Calculated properties

Mo(NMe2)4 adsorbed on α-cristobalite SiO2(101) with 4.9 single silanols per nm² (0.61 intact molecules per nm²) was studied in r²SCAN+rVV10, where its sum of the net atomic Bader charges over the adsorbate equals 0.11 e and its vacuum energy level shift on adsorption equals -0.58 eV.